Simulation summary

Calculations on the aqueous equilibrium [Cu(C6H5N3)(H2O)2]⁺ ⇌ [Cu(C6H4N3)(H2O)] + H2O + H⁺ (ligand, in any protonation state: benzotriazole) with r2SCAN-D4/SMD//B3LYP-D4 with no outer waters and a literature proton hydration energy (remark: the same calculation in ωB97M-V/SMD missed its lab check; the method's mean absolute error on like measurements is 4.0 log units) yield an acid dissociation exponent at 25 °C of 6.4.